1. hydroxylated anatase TiO2(001) surface with a terminal OH density of 4.7 nm⁻², reaction OH* + aniline → NHPh* + H2O (surface group's replacement), lateral cell area of 1.28 nm²: r2SCAN+rVV10 length of the new Ti-N bond in the product 1.90 Å
2. gaseous Ti(C5Me5)(OMe)2⁺, cation of: dimethoxo(pentamethylcyclopentadienyl)titanium: ωB97M-V//ωB97X-D3(BJ) ground-state spin multiplicity 1
3. magnesium monoxide [Fm-3m, no. 225], K_i, Δμ_i = 0 for all elements, relative to the elemental phases: r2SCAN with HSE06 band edges (remark: a lower state may be missing; not checked against measurements) formation energy with Fermi level in mid gap 9.70 eV, most stable charge with Fermi level in mid gap 1 e
4. bare Pt(110) following chlorine adsorption, 2.3 × 10¹⁴ cm⁻² Cl added, A = 0.87 nm² per surface cell: r2SCAN+rVV10 (remark: from a provisional projection; its electronic state is in doubt; r2SCAN+rVV10's magnetism here may be an artefact) mean Cl-Pt ICOHP (added Cl bonded to 2 Pt) -2.36 eV, mean Cl-Pt bond order ICOBI (added Cl bonded to 2 Pt) 0.35
5. pseudomorphic Ge0.875Sn0.125(001)-2×1 on the Ge lattice (−1.9% strain), with co-adsorbed H on sites surrounding the reaction site, reaction Cl* + H* → HCl(g) (recombinative desorption) at neighbouring atoms of two dimers in one row (Ge-Cl and Ge-H), lateral cell area of 2.56 nm²: transition-state theory on r2SCAN+rVV10 (remark: this method missed its lab check on barriers; one random arrangement of the alloy; the products lie above the transition state; the saddle may be that of another motion) log10 of the rate constant of crossing the barrier in s⁻¹ (300 °C) -4.4, log10 of the rate constant of crossing the barrier in s⁻¹ (400 °C) -1.8, log10 of the rate constant of crossing the barrier in s⁻¹ (500 °C) 0.2
6. gaseous AsPhCl2, name: dichloro(phenyl)arsine: r2SCAN-D4//ωB97X-D3(BJ) (remark: not checked against measurements) vertical ionization energy 9.16 eV, adiabatic ionization energy 8.77 eV, vertical electron affinity 0.41 eV, adiabatic electron affinity 1.69 eV, anion vertical detachment energy 3.38 eV
7. the reaction CCHC* → CHC* + C* on Ru(0001): r2SCAN+rVV10//rev-vdW-DF2 (remark: not checked against measurements) reaction energy (each species adsorbed separately) -0.47 eV
8. clean Si(001)-2×1 with rebonded SB steps, reaction SiH3Cl(g) → SiH2Cl* + H* (dissociative adsorption) at two neighbouring rebonded atoms at a step's foot (bare Si and bare Si), 4.73 nm² cell: RPBE//r2SCAN+rVV10 (remark: not checked against measurements; the steps were kept buckled, though a level form with spins is lower in some methods) adsorption energy before reaction (negative if bound) 0.09 eV
9. a-Al2O3 slab with 7.2 surface OH per nm², reaction acetone → acetone* (bound by its C and its O), slab cell with a surface area of 1.11 nm²: HSE06-D3(BJ)//r2SCAN+rVV10 (remark: r2SCAN+rVV10 missed its lab check on barriers; a lower path may exist; one patch of a glass that a learned potential made; the slab has a lower form) transition-state energy (relative to the separated reactants) 0.05 eV
10. TiN [Fm-3m], F migration by the interstitial mechanism: r²SCAN (remark: not checked against measurements) migration barrier for diffusion in three dimensions (without zero-point energy) 1.15 eV, migration barrier for diffusion in three dimensions (with zero-point energy) 1.12 eV
11. scandium trialuminide [Pm-3m, no. 221], shear displacement of 1/6[11-2] across the (111) slip plane, interlayer gap 2.38 Å at the cut, equibiaxial compressive strain of 2% within the slip plane: r²SCAN (remark: not checked against measurements) unstable stacking fault energy (relaxed only along the normal) 622 mJ/m², fraction of the slip at the energy's maximum (relaxed only along the normal) 0.73, greatest restoring stress (relaxed only along the normal) 8.20 GPa, fault energy after the whole slip (relaxed only along the normal) 569 mJ/m²
12. a-SiO2 slab with 4.1 surface OH per nm², reaction O-H* + Ti(NMe2)4 → O-Ti(NMe2)3* + HNMe2 (Ti(NMe2)4 = tetrakis(dimethylamido)titanium) at a full inhibitor layer of acetic acid (bound by AcOH + OH* → C2H3O2* + H2O; 3.4 per nm²), less one molecule per cell,, A = 1.45 nm², P = 10 Pa: transition-state theory on optB88-vdW//r2SCAN+rVV10 (remark: not checked against measurements; from a constrained structure, not a true saddle; one patch of a glass that a learned potential made; the slab has a lower form; with estimated vibrations) log10 of the rate constant of the reaction from the adsorbed state in s⁻¹ (250 °C) 10.2, log10 of the reverse rate constant in s⁻¹ (250 °C) 5.0, log10 of the reaction probability per collision (250 °C) -0.1
13. amorphous Ga-Zn oxide (Ga:Zn = 1:5), O atom (bonded to 4 Zn; to 5 Zn without the defect; 3.42 Å from the defect) at an O vacancy (charge 0; the missing O was bonded to 1 Ga and 2 Zn; nearest metals Ga at 1.6 Å, Zn at 1.6 Å, Zn at 1.7 Å, Zn at 3.2 Å and Ga at 3.3 Å): HSE06 on r2SCAN geometries (remark: such values missed their lab check; a learned potential made the glass) quadrupole coupling C_Q of ¹⁷O -1.89 MHz
14. amorphous InGaZnO4 of low density (5.24 g/cm³), O atom (bonded to 1 In and 2 Ga at 1.84 to 2.30 Å), defect-free, quenched sample 8: LAK on r2SCAN geometries (remark: such values missed their lab check; a learned potential made the glass) quadrupole coupling C_Q of ¹⁷O 4.58 MHz
15. gas-phase dissociation InCl(OtBu) → InCl + OtBu: PBE0-D3(BJ)//ωB97X-D3(BJ) (remark: not checked against measurements) bond dissociation energy at 0 K 1.12 eV
16. clean W(110), reaction Mo(NtBu)2(NMe2)2 → C12H29MoN4* + H* (by C-H scission; Mo(NtBu)2(NMe2)2 = bis(tert-butylimido)bis(dimethylamido)molybdenum), slab cell with a surface area of 1.48 nm²: RPBE//r2SCAN+rVV10 (remark: r2SCAN+rVV10 missed its lab check on barriers) activation barrier (from the adsorbed state) 0.44 eV, transition-state energy (relative to the separated reactants) -0.10 eV
17. bulk solid GeBr4, molecular crystal, space group Pa-3, 8 formula units per primitive cell: rev-vdW-DF2 density 3.861 g/cm³, lattice constant 11.051 Å, lowest optical phonon wavenumber at Γ 21 cm-1
18. polar o-ZrO2 with 3.12% of the cations replaced by Mg and 1.56% of the O sites left vacant as compensation, film orientation (001), biaxial strain -1%, one Zr31MgO63 SQS, switching path: uniform, via Pbcm, oxygen through the cation planes: GGA-PBEsol (remark: the same calculation in r2SCAN+rVV10 missed its lab check; real films switch at far lower fields) intrinsic coercive field from the path's steepest slope (forward) 14.4 MV/cm, intrinsic coercive field from the path's steepest slope (backward) 14.4 MV/cm
19. native oxide of tungsten, modeled as amorphous WO3 with 4.1 OH per nm², reaction O-H* + MoCl5 → O-MoCl4* + HCl, A = 1.46 nm², P = 10 Pa: transition-state theory on r2SCAN+rVV10 (remark: this method missed its lab check on sticking probabilities; a lower path may exist; one patch of a glass that a learned potential made) Arrhenius activation energy of the reaction from the adsorbed state (250 °C) 1.19 eV, log10 of the prefactor of the reaction from the adsorbed state in s⁻¹ (250 °C) 13.8, log10 of the rate constant of the reaction from the adsorbed state in s⁻¹ (250 °C) 2.3, log10 of the reverse rate constant in s⁻¹ (250 °C) 12.1, log10 of the reaction probability per collision (250 °C) -3.5
20. gas-phase EI fragmentation TeBr(NH2) + e⁻ → [Te(NH2)]⁺ + Br + 2e⁻: ωB97M-V//ωB97X-D3(BJ) (remark: not checked against measurements; a ground state's spin is unsure) thermochemical threshold energy at 0 K 10.34 eV
21. gas-phase dissociative ionization e⁻ + PMe2Ph → PMe2⁺ + Ph + 2 e⁻: ωB97M-V//ωB97X-D3(BJ) (remark: not checked against measurements) thermochemical threshold energy at 0 K 11.38 eV
22. monoclinic (P21/c) Hf0.5Zr0.5O2 with Te on 12.5% of the cation sites, stress-free, one quasi-random Hf14Zr14Te4O64 cell: r2SCAN+rVV10 mean Bader charge of Te 2.49 e, mean Bader charge of Hf 2.72 e, mean Bader charge of Zr 2.69 e, mean Bader charge of O -1.34 e
23. the gas-phase dissociative ionization e⁻ + GeMeCl2 → GeMeCl + Cl⁺ + 2 e⁻: PBE0-D3(BJ)//ωB97X-D3(BJ) (remark: not checked against measurements) thermochemical threshold energy at 0 K 15.69 eV
24. 3-layer stack of GaSe in AbbA BccB AbbA stacking, stacking written from the bottom layer up, anion sites capitalized: HSE06 on r2SCAN+rVV10 geometries (remark: not checked against measurements) share of the conduction band minimum on layer 2 from the bottom 41 %, share of the conduction band minimum on layer 3 from the bottom 29 %
25. one Y atom on free-standing monolayer 1H-WS2 with two S vacancies, one in each face and as close as they can be: HSE06+rVV10 on r2SCAN+rVV10 geometries (remark: not checked against measurements) barrier to pass through the sheet from where it lands 6.31 eV
26. ferroelectric orthorhombic hafnium(IV) oxide, Au_Hf: HSE (remark: spin-orbit coupling matters here, and is left out; less sure for a partly filled d or f shell; the host's gap may be too narrow) transition level above valence band (+1/0) 1.27 eV, transition level below conduction band (+1/0) 4.81 eV, transition level above valence band (0/-1) 1.52 eV, transition level below conduction band (0/-1) 4.56 eV, transition level above valence band (-1/-2) 3.06 eV, transition level below conduction band (-1/-2) 3.02 eV
27. wet-etch reaction in which aqueous HF2⁻ breaks the Ge-Ge bond of germanium modeled as a Ge(GeH3)F2-GeH3 cluster, microsolvated by 3 extra waters, 1 mol/L etchant, associative route: ωB97M-V/SMD//B3LYP-D4 (remark: this method missed its lab check; no saddle was found, so a constrained structure stands in for it) Gibbs energy of the first transition state relative to the separated reactants (Ge-F forms and H transfer, 25 °C) 36.9 kJ/mol
28. aqueous equilibrium [VOF(OH)2] + HF + H2O ⇌ [VOF2(OH)(H2O)2]: r2SCAN-D4/SMD//B3LYP-D4 with 12 explicit outer waters (remark: not checked against measurements, and ωB97M-V/SMD's mean absolute error on binding constants is 1.8 log units; a species often fell apart among outer waters; a species may have a lower form) log10 of the equilibrium constant at 25 °C -0.7
29. La-doped tetragonal (P42/nmc) Hf0.75Zr0.25O2 with La on 6.25% of cation sites and compensating vacancies on 1.56% of O sites, fully relaxed Hf23Zr7La2O63 supercell, one special quasi-random structure: r2SCAN+rVV10 (remark: the tetragonal cell is distorted, and is tetragonal only on average; the atoms moved further after the cell was relaxed, which leaves some stress) volume per cation site 33.85 Å³
30. fcc Rh(111) / Mo-terminated A15 Mo3Si(001) junction, layers listed bottom to top, 15:4 commensurate supercell, up to 1.4% strain, close-packed directions misaligned by 14° between successive crystals: r²SCAN (remark: this method missed its lab check; an idealized interface; it has moments that may be an artifact) work of adhesion (between the lower Rh and the upper Mo3Si) 5.08 J/m²
31. Ru on Hf's site in amorphous Hf41Si11N48, mean over sites: r²SCAN (remark: not checked against measurements; a learned potential made the glass; some hops differ from the host atom's; some hops don't start from their lowest state; sites were chosen for an easy hop of the host's atom) binding energy to a neighbouring Hf vacancy (positive if they attract) -0.56 eV
32. reaction cyclo[CH(SiH2)CHCHCHCH]* → (Cp)* + SiH2* on Si-terminated ZrSi2(021) (axes c < a < b): harmonic transition-state theory on optB88-vdW//rev-vdW-DF2 (remark: the same calculation in rev-vdW-DF2 missed its lab check on barriers) log10 of the forward rate constant in s⁻¹ (200 °C) 5.6, log10 of the forward rate constant in s⁻¹ (300 °C) 7.0, log10 of the forward rate constant in s⁻¹ (400 °C) 8.0, log10 of the backward rate constant in s⁻¹ (300 °C, per site at unit coverages) 4.2